Simulation summary

orthorhombic tantalum vanadium boride Ta2V3B6 (space group Cmmm, No. 65), (151) facet | r²SCAN | surface energy σ 3.28 J/m²
CsCl-type TiBe, (111) facet | PBEsol | surface energy σ 2.79 J/m²
orthorhombic ordered MgTe0.75Se0.25 (space group Pmn2_1, No. 31), (120) facet | r²SCAN | surface energy σ 0.38 J/m²
chalcopyrite copper aluminum diselenide, (102) facet | r²SCAN | surface energy σ 0.53 J/m²
monoclinic tetracyanoethylene (space group P2_1/c, No. 14), (100) facet | r²SCAN+D4 | surface energy σ 0.13 J/m²
anti-CdI2-type tantalum hemicarbide, (01-12) facet | r²SCAN | surface energy σ 3.15 J/m²
hexagonal strontium beryllium oxide SrBe3O4 (space group P-62c, No. 190), (10-13) facet | r²SCAN | surface energy σ 1.38 J/m²
hexagonal iron tantalum sulfide FeTa4S8 (space group P6_3/mmc, No. 194), (0001) facet | r²SCAN | surface energy σ 0.48 J/m²
rhombohedral ordered Hf0.5Ti0.5C (space group R-3m, No. 166), (10-14) facet | r²SCAN | surface energy σ 1.77 J/m²
Th2Zn17-type Sm2Fe15Al2 (space group R-3m, No. 166), (11-20) facet | r²SCAN | surface energy σ 1.87 J/m²
MnRh4 (space group I4/m), (231) surface | r²SCAN | surface energy σ 2.31 J/m²
V6NiGa (space group Pm-3), (312) surface | r²SCAN | surface energy σ 2.54 J/m²